Simulation summary

Calculations on a freestanding sheet of WTaS$_2$Te$_2$ with vdW-DF-cx yield a ΔE$_f$ of -0.49 eV/atom. With PBE+D3(BJ), we obtain for monoclinic dichlorotrisulfane (P2$_1$/c) a ΔE$_f$ of -0.20 eV/atom.